When the etch step (*O)Si(OH)3 + H2O(g) → *OH + Si(OH)4(g) (H2O breaking the last Si-O back bond, with a neighbouring group of the surface as the proton's relay; once the site has reacted with 2 H2O) on α-quartz SiO2(10-10) with 7.6 vicinal silanols per nm² (1.31 nm² cell) is calculated with transition-state theory on rev-vdW-DF2//r2SCAN+rVV10 (remark: r2SCAN+rVV10 missed its lab check on barriers), the log₁₀ of the barrier-crossing rate (s⁻¹ per free site) from the gas phase at 250 °C and 1 Torr is -9.6, the log₁₀ of the barrier-crossing rate (s⁻¹ per free site) from the gas phase at 600 °C and 1 Torr is -5.3, the log10 of the rate constant in s⁻¹ for reaction from the adsorbed state at 25 °C is -18.2, the log10 of the rate constant in s⁻¹ for reaction from the adsorbed state at 250 °C is -5.1 and the log10 of the rate constant in s⁻¹ for reaction from the adsorbed state at 600 °C is 1.9.
We ran transition-state theory on r2SCAN+rVV10 on the etch step CF3I(g) → CF3 (on 1 O and 1 Ti) + I (on 1 Ti), with the surface's Ti-O parted (CF3I breaking its C-I bond) on bare anatase TiO2(001) (1.28 nm² cell) (remark: not checked against measurements; the surface is metastable, as it has a lower form) and found that its log10 r (r in s⁻¹ per free site) from the gas phase at 1 Torr, 250 °C is -7.9, its log10 r (r in s⁻¹ per free site) from the gas phase at 1 Torr, 600 °C is -4.0, its log10 of the rate constant (s⁻¹) from the adsorbed state at 25 °C is -17.2, its log10 of the rate constant (s⁻¹) from the adsorbed state at 250 °C is -4.4 and its log10 of the rate constant (s⁻¹) from the adsorbed state at 600 °C is 2.5.
We ran transition-state theory on HSE06-D3(BJ)//r2SCAN+rVV10 with a ωB97M-V cluster correction on the etch step I(g) → I (on its neighbour Ge), with the surface's Ge-Ge (the named bond) parted, which frees GeI3 (the first reaction of I• near the Ge-Ge back bond of (*Ge)GeI3) on Ge(111):H with one H per top Ge (1.25 nm² slab cell) (remark: r2SCAN+rVV10 missed its lab check on barriers; a barrierless path may exist; a lower path may exist; another bond may react more easily; semilocal DFT tends to lower or remove radicals' barriers; without the halogen atom's spin-orbit coupling) and found that its log10 r (r in s⁻¹ per free site) from the gas phase at 1 Torr, 25 °C is -5.4, its log10 r (r in s⁻¹ per free site) from the gas phase at 1 Torr, 250 °C is -1.4 and its log10 r (r in s⁻¹ per free site) from the gas phase at 1 Torr, 600 °C is 0.9.
When the etch step CH3Cl(g) → CH3 (on 1 Ge) + Cl (on 1 Si) (CH3Cl breaking its C-Cl bond) on bare Si0.5Ge0.5(100), with buckled dimers (p(2×2)) (1.22 nm² cell) is calculated with transition-state theory on HSE06-D3(BJ)//r2SCAN+rVV10 (remark: not checked against measurements; one random arrangement of the alloy), the log₁₀ of the barrier-crossing rate (s⁻¹ per free site) from the gas phase at 600 °C and 1 Torr is 4.5, the log10 of the rate constant in s⁻¹ for reaction from the adsorbed state at 25 °C is 7.5, the log10 of the rate constant in s⁻¹ for reaction from the adsorbed state at 250 °C is 9.7 and the log10 of the rate constant in s⁻¹ for reaction from the adsorbed state at 600 °C is 10.8.
When the etch step (*N)3Si(NH2) + HF(g) → (*N)3SiF + NH3(g) (HF replacing NH2, with a neighbouring group of the surface as the proton's relay) on amorphous Si3N4 slab bearing 4.3 NH2 and 4.3 NH per square nanometer of surface (at the silicon atom originally bound to nitrogen at 1.73, 1.73, 1.79 and 1.79 Å, with the 1.73 Å bond being cleaved, 1.16 nm² slab model) is calculated with transition-state theory on rev-vdW-DF2//r2SCAN+rVV10 (remark: r2SCAN+rVV10 missed its lab check on barriers; a higher saddle may lie on the way; its edge-sharing tetrahedra may be unusually reactive; one patch of a glass that a learned potential made; one site of one small amorphous model; the surface is metastable, as it has a lower form), the log₁₀ of the barrier-crossing rate (s⁻¹ per free site) from the gas phase at 250 °C and 1 Torr is -1.0, the log₁₀ of the barrier-crossing rate (s⁻¹ per free site) from the gas phase at 600 °C and 1 Torr is 0.0, the log10 of the rate constant in s⁻¹ for reaction from the adsorbed state at 25 °C is -8.8, the log10 of the rate constant in s⁻¹ for reaction from the adsorbed state at 250 °C is 0.0 and the log10 of the rate constant in s⁻¹ for reaction from the adsorbed state at 600 °C is 4.6.
We ran transition-state theory on RPBE//r2SCAN+rVV10 on the etch step Cl2(g) → Cl (on a further Si and its neighbour Si) + Cl (on the site's own Si), with the surface's Si-Si parted (the first reaction of Cl2 near the Si-Si chain bond of (*Si)(*SiF)2SiF) on F/Si(110) at a coverage of one F on every top-layer Si atom (A_cell = 1.25 nm²) (remark: r2SCAN+rVV10 missed its lab check on barriers; a higher saddle may lie on the way; another bond may react more easily) and found that its log₁₀ of the barrier-crossing rate (s⁻¹ per free site) from the gas phase at 25 °C and 1 Torr is -20.3, its log₁₀ of the barrier-crossing rate (s⁻¹ per free site) from the gas phase at 250 °C and 1 Torr is -10.7 and its log₁₀ of the barrier-crossing rate (s⁻¹ per free site) from the gas phase at 600 °C and 1 Torr is -5.4.
When the reaction CH4(g) → CH3* + H* (dissociative adsorption; CH3 goes to the In rest atom and H to the In adatom) at an adatom and the nearest rest atom (bare In and bare In) on clean In-adatom InN(0001)-(2×2) surface (in-plane supercell area 1.30 nm²) is calculated with transition-state theory on RPBE//r2SCAN+rVV10 (remark: r2SCAN+rVV10 missed its lab check on barriers; its electronic state is in doubt; the path was followed in a higher electronic state), the log10 r (r in s⁻¹ per free site), from the gas phase at 1 Torr and 400 °C is -11.4, the log10 r (r in s⁻¹ per free site), from the gas phase at 1 Torr and 550 °C is -8.7 and the log10 r (r in s⁻¹ per free site), from the gas phase at 1 Torr and 700 °C is -6.7.
We ran transition-state theory on HSE06-D3(BJ)//r2SCAN+rVV10 on the etch step Cl2(g) → Cl (on 1 Al) + Cl (on 1 O) (Cl2 breaking its Cl-Cl bond) on α-Al2O3 (1-102) surface without adsorbates (A_cell = 1.22 nm²) (remark: not checked against measurements; a lower path may exist) and found that its log₁₀ of the barrier-crossing rate (s⁻¹ per free site) from the gas phase at 250 °C and 1 Torr is 1.9, its log₁₀ of the barrier-crossing rate (s⁻¹ per free site) from the gas phase at 600 °C and 1 Torr is 2.1, its log10 of the rate constant in s⁻¹ for reaction from the adsorbed state at 25 °C is 1.2, its log10 of the rate constant in s⁻¹ for reaction from the adsorbed state at 250 °C is 5.9 and its log10 of the rate constant in s⁻¹ for reaction from the adsorbed state at 600 °C is 8.4.
When the etch step *InF3 + HF(g) → *InF3-F + H (on 1 O) (HF splitting its H-F bond) on fluorinated cubic bixbyite In2O3(111) with F density 10.1 nm⁻² (at a site with one In that starts bonded to O at 2.09, O at 2.17, O at 2.29, F at 2.11, F at 2.16 and F at 2.24 Å, 1.78 nm² cell) is calculated with transition-state theory on rev-vdW-DF2//r2SCAN+rVV10 (remark: not checked against measurements; a barrierless path may exist; a higher saddle may lie on the way; a lower path may exist; a surface atom is also pulled from its site; the surface has many forms, and lower ones may exist), the log₁₀ of the barrier-crossing rate (s⁻¹ per free site) from the gas phase at 250 °C and 1 Torr is -1.3, the log₁₀ of the barrier-crossing rate (s⁻¹ per free site) from the gas phase at 600 °C and 1 Torr is 0.3, the log10 of the rate constant in s⁻¹ for reaction from the adsorbed state at 25 °C is -7.4, the log10 of the rate constant in s⁻¹ for reaction from the adsorbed state at 250 °C is 1.5 and the log10 of the rate constant in s⁻¹ for reaction from the adsorbed state at 600 °C is 6.2.
When the etch step CH2F2(g) → CH2F (on 1 P) + F (on 1 In) (CH2F2 breaking its C-F bond) on bare InP(110) (1.47 nm² cell) is calculated with transition-state theory on RPBE//r2SCAN+rVV10 (remark: not checked against measurements), the log10 r (r in s⁻¹ per free site) from the gas phase at 1 Torr, 25 °C is -17.6, the log10 r (r in s⁻¹ per free site) from the gas phase at 1 Torr, 250 °C is -9.3 and the log10 r (r in s⁻¹ per free site) from the gas phase at 1 Torr, 600 °C is -4.7.
When the reaction O-InMe2* + H2O → O-InMe(OH)* + CH4 (co-reactant's ligand exchange; following O-H* + InMe3 → O-InMe2* + CH4; the grafted In is bonded to one O and one OH of the surface) on hydroxylated m-HfO2(-111) slab carrying 2.3 terminal OH and 2.3 bridging OH groups per square nanometre (A_cell = 1.31 nm²) is calculated with transition-state theory on HSE06-D3(BJ)//r2SCAN+rVV10 (remark: r2SCAN+rVV10 missed its lab check on barriers; a higher saddle may lie on the way; a lower path may exist; the barrier may be largely the molecule's release from another site), the log10 of the barrier-crossing rate in s⁻¹ per vacant site from the gas phase at 400 °C and 1 Torr is 2.3, the log10 of the rate constant (s⁻¹) for reaction from the adsorbed state at 100 °C is -3.4, the log10 of the rate constant (s⁻¹) for reaction from the adsorbed state at 200 °C is -0.1, the log10 of the rate constant (s⁻¹) for reaction from the adsorbed state at 300 °C is 2.1 and the log10 of the rate constant (s⁻¹) for reaction from the adsorbed state at 400 °C is 3.6.